First-principles data

When CsLiO₄Te [I-4, tetragonal] is calculated with PBE+D3(BJ), the theoretical smallest direct gap is 2.925 eV.
We ran DFT-PBE on the neutral v_Se defect (next to 3 W) in S₂Se₂TaW [P3m1, trigonal] (simulation box of 24 atoms) and found that its density of states within about 0.4 eV of the Fermi level is 0.410 states/eV per atom.
When Ba₂SSe₃ [Pc, monoclinic] is calculated with DFT-r2SCAN, the highest zone-centre vibration of the computed cell is 349.8 cm⁻¹ and the energy of mixing from BaSe2 and BaS2 in the C2/c structure is 10.65 meV/atom.
We ran PET-OMat-S (machine-learned potential) on the Bi_Mg defect (site 1 of 2) in GeMg₂O₆Ti [R3, rhombohedral] (sublattice concentration 1/8) and found that its substitution energy is 5.00 eV.
We ran DFT-PBEsol on AsP [R3m, rhombohedral] and found that its volume is 18.3 Å³ per atom.
We ran HSE06@PBE on InGa2P2As [Imm2] and found that its theoretical smallest direct gap is 1.184 eV.
When orthorhombic GePt is calculated with DFT-PBE, the density of states within about 0.4 eV of the Fermi level is 0.286 states/eV per atom.
We ran DFT-PBEsol on a (001)-oriented surface of vanadium niobium tantalum carbide V₂NbTa₂C₅ [Immm, orthorhombic] (film 23.0 angstroms in thickness) and found that its mean distance to the nearest neighbour is 2.138 Å, its distance between the film's outermost nuclei is 21.40 Å and its shortest distance between two atoms is 2.051 Å.
We ran DFT (LDA) on a 2D slab of 1T-Se₂Ti (layer count 2) and found that its cleavage energy is 0.31 J/m².
When Pb3ZrTi2O9 [Pmm2] is calculated with DFT-PBEsol, the lattice constant a is 3.958 Å, the lattice constant b is 11.77 Å and the lattice constant c is 4.290 Å.
We ran DFT (LDA) on the Co_In defect in indium gallium sulfide InGaS₂ [P6₃mc, hexagonal] (sublattice concentration 1/8) (remark: doubtful: it includes the strain energy of another functional's geometry) and found that its substitution energy is 2.04 eV.
When AuSn₃ intermetallic [P4/mmm, tetragonal] is calculated with PW91 (remark: doubtful), the density of states within about 0.2 eV of the Fermi level is 0.526 states/eV per atom and the mean Fermi velocity is 9.537 10⁵ m/s.
When GeMg₆SiSn [Imm2, orthorhombic] is calculated with TPSS, the volume is 23.2 Å³ per atom.
We ran PET-MAD-S 1.6 (machine-learned potential) on Hf₃ZrAu₆In₆ intermetallic [I-42m, tetragonal] and found that its bulk modulus is 106 GPa.
We ran DFT (LDA) on a 2D slab of GaInSeTe [R3m, rhombohedral] (layer count 3) and found that its cleavage energy is 0.19 J/m².
When a (10-10)-oriented surface of nickel carbide Ni₃C [R-3c, rhombohedral] (film 5.2 angstroms in thickness) is calculated with DFT (LDA) (remark: doubtful), the density of states within about 0.2 eV of the Fermi level is 0.645 states/eV per atom.
When pyrite-type PdSe₂ (010) (film 6.3 angstroms in thickness) is calculated with DFT-PBEsol, the surface energy is 0.33 J/m².
We ran SevenNet-0 (machine-learned potential) on the sodium lithium silver fluoride Na₂LiAg₂F₅ [Imm2, orthorhombic] (remark: doubtful: the cell and its end members may not have kept one structure) and found that its energy of mixing from Na3Ag2F5 and Li3Ag2F5 in the Immm structure is 3.709 meV/atom.
When BiCl₈Sb [Immm, orthorhombic] is calculated with DFT (LDA) (remark: doubtful: the cell and its end members may not have kept one structure), the energy of mixing from SbCl4 and BiCl4 in the Cmmm structure is -3.197 meV/atom.
When a (100)-oriented surface of anduoite (As₂Ru) (film 13.6 angstroms in thickness) is calculated with DFT-r2SCAN (remark: doubtful: it includes the strain energy of another functional's geometry), the surface energy is 2.22 J/m².
We ran DFT-PBEsol on B2 CoTi and found that its net magnetic moment is 0.38 μB per atom.
We ran DFT (LDA) on a (110)-oriented surface of PtMn intermetallic [P4/mmm, tetragonal] (film 10.1 angstroms in thickness) (remark: not the ground state; doubtful: it includes the strain energy of another functional's geometry) and found that its surface energy is 2.19 J/m².
We ran DFT-PBE on the F_O defect in tetragonal ClLaO (sublattice concentration 1/8) and found that its lattice constant a is 4.114 Å, its lattice constant c is 7.016 Å, its mean distance from the doped site to its 4 nearest neighbours is 2.513 Å and its change in volume per atom is -0.300 %.
When the neutral Co_Ag defect (next to 6 Ag, 3 Al and 3 Co) in CoAg₂Al₃ intermetallic [P3m1, trigonal] (pure-element reservoirs, 24-atom supercell) is calculated with SevenNet-l3i5 (machine-learned potential), the formation energy is -0.43 eV.
When Li₄O₈SeTe [Amm2, orthorhombic] is calculated with DFT-r2SCAN, the energy of mixing from Li2SeO4 and Li2TeO4 in the Cmcm structure is 6.815 meV/atom.
When L12 FePd3 [Pm-3m] is calculated with MEAM (force field), the volume is 14.2 Å³ per atom.
When the neutral v_W defect in Ge₂MoSi₂W [Cmmm, orthorhombic] (pure-element reservoirs, 36-atom supercell) is calculated with DFT-PBE, the formation energy is 2.05 eV.
We ran DFT-PBE on GeSn2SiO8 [Imm2] and found that its mean electron effective mass is 0.22 electron masses.
When MoNi intermetallic [P4/nmm, tetragonal] is calculated with PET-OMat-S (machine-learned potential), the formation energy is 0.07 eV per atom.
We ran DFT-PBEsol on a (001)-oriented surface of WMo₂ intermetallic [Fmmm, orthorhombic] (film 20.0 angstroms in thickness) and found that its surface energy is 3.18 J/m².
We ran DFT-PBE on a (110)-oriented surface of tantalum phosphide TaP [I4₁md, tetragonal] (film 8.3 angstroms in thickness) and found that its surface energy is 2.28 J/m².
When zircon-type AsO₄Sc is calculated with DFT-PBEsol, the density is 4.385 g/cm³, the mean distance to the nearest neighbour is 1.779 Å, the lattice constant a is 6.739 Å, the lattice constant c is 6.132 Å and the mean distance from As to its 4 nearest neighbours is 1.706 Å. In the lab, AsO4Sc (I41/amd) shows a = 6.72, c = 6.112 Å (zircon type).